formula & case & functional & remark & result \\
\hline
cyclo[CCCHCH(O)CH] adsorbed on Ir(100) & - & r2SCAN+rVV10//rev-vdW-DF2 & the same calculation in rev-vdW-DF2 missed its lab check & ΔE_form with H2O, CH4 and H2 gases as the energy reference 5.99 eV \\
NH2 on PF3/Rh(111) at a precoverage of 3.0 PF3/nm² & A = 1.01 nm² & rev-vdW-DF2 & this method missed its lab check on clean surfaces & formation energy with NH3(g) and H2(g) as reference states -0.54 eV; adsorption energy relative to that on the clean surface (positive = destabilized) -0.06 eV \\